Ni₃Si (Pm3̄m), nickel-site niobium by RPBE on r2SCAN geometries (remark: not checked against measurements) => solution energy of Nb relative to bulk Nb and bulk Ni 1.01 eV
ZrB₂ (P6/mmm), interstitial niobium by optB86b-vdW on r2SCAN geometries (remark: not checked against measurements; may not be converged with the cell's size; it pushes an atom of B off its site) => dissolution energy of Nb, referenced to bulk Nb 13.06 eV